First-principles data

1. monoclinic HfO2 (P21/c), S on O's site next to a vacancy of O, charge -1, spin 1/2, on the O site with 3 Hf at a mean 2.08 Å and the O site with 3 Hf at a mean 2.08 Å, about C1 symmetry, nucleus: Hf with 6 O at 2.04 to 2.31 Å and 1 S at 2.40 Å, 4.46 Å from the atom with the most spin: PBEsol on HSE06 geometries (remark: hardly checked against measurements for such a metal; this charge is never the stable one; the orbital term is left out, and may be large; the isotropic part lacks core polarization) isotropic ¹⁷⁷Hf hyperfine coupling a 25.9 MHz, axial ¹⁷⁷Hf hyperfine coupling b (A∥ = a + 2b) 1.56 MHz